Computed values

Formula	Symmetry	System	measured	Method	Remark	Result
half-Heusler SnPtTi	-	-	-	optB86b-vdW	-	density 10.14 g/cm3; signed distance to the hull of all other phases (positive above) -161 meV atom⁻¹
tetragonal CdLi₈ (1 0 0) surface	I4/mmm, no. 139	-	-	r2SCAN	-	surface energy γ 0.55 J m⁻²
Ni7Cu3	R-3m	-	Cu0.3Ni0.7 (alloy): saturation moment per atom = 0.17 μB (150 K, 23.4 nm thick film, at 4.5 kOe, polarized neutron reflectometry)	r2SCAN	the magnetic order is undecided	magnetization M 0.00 μB/atom
monoclinic Cu₂Tb₃Ge₄ (0 0 1) surface	C2/m, no. 12	-	-	r2SCAN	on (001), O next to Tb, H to Ge and Tb	dissociation barrier of adsorbed H₂O (r2SCAN) 0.45 eV; r2SCAN transition-state energy for H₂O dissociation -0.535 eV
orthorhombic Ga₇Au₄Y₃	Immm, no. 71	-	-	r2SCAN	-	cell volume per atom 18.9 Å³/atom
trigonal CrSe₂	P3̄m1, no. 164	NM calculation	-	r2SCAN+rVV10	-	ΔHf -0.30 eV per atom
orthorhombic Cu₄Te₃Se (0 0 1) surface	Pmn2₁, no. 31	-	-	r2SCAN	-	surface energy γ 0.27 J m⁻²
orthorhombic Eu₃GeO	Imma, no. 74	-	-	r2SCAN	-	elongation of the Wulff shape 1.01; flatness of the Wulff polyhedron 1.03; percentage of total facet area from the dominant form in the equilibrium morphology 45 %; Wulff-shape surface energy Σγ_hkl A_hkl/ΣA_hkl 0.771 J m⁻²; energy of formation of a 5 nm nanocrystal -1.504 eV per atom; Wulff crystal sphericity 0.96
monoclinic RhNi₃Si₄	Pm, no. 6	-	-	r2SCAN	-	B0 189 GPa
orthorhombic Be₂ZnS₃ (1 0 0) surface	Cmc2₁, no. 36	-	-	r2SCAN	-	surface energy γ 0.56 J m⁻²
cubic Al₃Mn₂	P4₁32, no. 213	-	-	r2SCAN	-	magnetization M 0.00 μB/atom
La4O4Se3	Amm2	(100) surface	-	r2SCAN+rVV10	a learned potential puts a cut that couldn't be used 0.14 J/m² lower	electron affinity (semilocal DFT) 3.07 eV; semilocal ionization energy 4.64 eV